First-principles data

At the MS1 level, LaScTa2O8 (P2) shows a mixing energy relative to LaTaO₄ and ScTaO₄ in the P2/c structure of 45.34 meV atom⁻¹.